Calculated properties

| formula | space group | functional | average electron effective mass [mₑ] |
|---|---|---|---|
| HfZrSnO6 | I4mm | MS-B86bl | 0.32 |